First-principles data

1. TlYbF3 [Pm-3m, cubic], constrained to the CsYbF3 lattice: HSE06+BSE median energy of the optical transitions 7.044 eV
2. Nb3Mo13 [Amm2, orthorhombic], at 20 GPa: r2SCAN meta-GGA density of states within about 0.4 eV of the Fermi level 0.503 states/eV per atom
3. Ba2CoAuN [P4/mmm], +0.5% biaxial strain in the (001) plane: vdW-DF-cx density of states within about 0.2 eV of the Fermi level 0.482 states/eV per atom
4. CBr2OS [P21/c, monoclinic]: rVV10 hole mass (harmonic mean over directions) 2.636 m_e, shear modulus (Hill average) 6.02 GPa, Young's modulus (Hill average) 15.49 GPa, Poisson's ratio (Hill average) 0.287
5. BaSrPb2Zn2N4 [Amm2]: r2SCAN meta-GGA volume 19.8 Å³ per atom
6. GaAlB2As4 [P1]: TPSSh theoretical band gap 1.08 eV
7. Sr2Pt3AuGa4 [P-4m2, tetragonal], +2% equibiaxial strain in (001), other strain components zero: r2SCAN meta-GGA mean distance to the nearest neighbour 2.737 Å, shortest distance from Pt to its first shell of neighbours 2.547 Å, longest distance from Pt to its first shell of neighbours 2.608 Å
8. Ga2CS [I-42d, tetragonal], constrained to the Al2CS lattice: r2SCAN meta-GGA elastic Debye temperature 516.1 K
9. Nb2MoCu [P4/mmm]: DFT-LDA density of states within about 0.2 eV of the Fermi level 0.779 states/eV per atom, mean Fermi velocity 3.723 10⁵ m/s
10. ZrSiC2 [P-4m2]: PET-MAD-S 1.6 (machine-learned potential) shear modulus (Hill average) 59.11 GPa, Young's modulus (Hill average) 158.9 GPa, elastic constant C11 297.0 GPa, elastic constant C12 63.51 GPa, elastic constant C13 140.9 GPa, elastic constant C33 250.7 GPa
11. In5Sb3S [P63/mcm, hexagonal]: r2SCAN meta-GGA formation energy -0.09 eV per atom
12. NbPt2SSe5 [P3m1, trigonal], at 2 GPa: GFN1-xTB (tight binding) density of states within about 0.2 eV of the Fermi level 0.998 states/eV per atom
13. Mg4PdPt2 [R-3m]: HSE06 hybrid DFT (remark: without LO-TO splitting) highest zone-center phonon 303 cm⁻¹
14. AgGa2PSe2 [I-4m2, tetragonal]: PET-OMat-S (machine-learned potential) volume 24.1 Å³ per atom
15. RbSO4F [P-1, triclinic]: HSE06 hybrid DFT theoretical smallest direct gap 4.904 eV
16. Na2BeGeAs2 [P3m1, trigonal]: DFT-LDA theoretical band gap 0.88 eV
17. Ba2In [P-62m, hexagonal]: HSE12 lowest optical phonon at the zone centre (negative if imaginary) 26.86 cm⁻¹
18. dizirconium silicide [I4/mcm, tetragonal], -2.4% [110] uniaxial strain: DFT-LDA density of states within about 0.2 eV of the Fermi level 0.586 states/eV per atom
19. BaAl2HfO6 [P4/mmm, tetragonal]: MACE-MPA-0 (machine-learned potential) lowest optical phonon at the zone centre (negative if imaginary) -181.1 cm⁻¹
20. RhC6N6H3 [P-31m]: r2SCAN meta-GGA (remark: doubtful) electron effective mass 1.97 electron masses
21. HfZrRuCo [F-43m, cubic]: optB88-vdW density of states within about 0.2 eV of the Fermi level 0.634 states/eV per atom, mean Fermi velocity 3.777 10⁵ m/s, spin polarisation near the Fermi level 29.00 %, largest spin moment on one atom 0.924 μB
22. ZnSnBr6 [R-3]: PET-MAD-S 1.6 (machine-learned potential) bulk modulus 29 GPa
23. RbClF6 [R-3m]: DFT (PBEsol) elastic constant C33 28.49 GPa, elastic constant C44 5.26 GPa, Poisson's ratio (Hill average) 0.306, longitudinal speed of sound in a polycrystal 2.756 km/s, transverse speed of sound in a polycrystal 1.458 km/s, elastic Debye temperature 191.7 K
24. Nb3Cr2Mo4 [P-3m1, trigonal], constrained to the Nb3W2Mo4 lattice: HSE06 hybrid DFT (remark: doubtful) density of states within about 0.2 eV of the Fermi level 0.593 states/eV per atom
25. Ga2GeN [P63/mmc, hexagonal], at 12 GPa: r2SCAN meta-GGA lattice constant a 3.069 Å, lattice constant c 12.43 Å, density 7.404 g/cm³, mean distance to the nearest neighbour 2.253 Å, shortest distance from N to its first shell of neighbours 2.134 Å, longest distance from N to its first shell of neighbours 2.134 Å
26. Sc3Pd2Al4 [P-6]: HSE06 hybrid DFT formation energy -0.87 eV per atom
27. LiBiS [P21/m, monoclinic]: DFT-LDA (remark: without LO-TO splitting) highest zone-center phonon 407 cm⁻¹
28. Pt7Ni [Fm-3m, cubic], (111)-layered antiferromagnetic order: BEEF-vdW density of states within about 0.4 eV of the Fermi level 1.480 states/eV per atom, largest spin moment on one atom 0.766 μB
29. Mn3FeB3C [Pm, monoclinic]: r2SCAN meta-GGA density of states within about 0.2 eV of the Fermi level 0.444 states/eV per atom, spin polarisation near the Fermi level -7.33 %, largest spin moment on one atom 2.453 μB
30. Mo3C [Pnma, orthorhombic]: PET-OMat-S (machine-learned potential) formation energy 0.01 eV per atom
31. Ta2Nb2Ir5 [Immm, orthorhombic]: r2SCAN meta-GGA lattice constant a 3.923 Å, lattice constant b 8.359 Å, lattice constant c 8.688 Å, density 17.59 g/cm³, mean distance to the nearest neighbour 2.690 Å
32. Mg3Pd4Al [I4/mmm]: BLYP density of states within about 0.2 eV of the Fermi level 0.371 states/eV per atom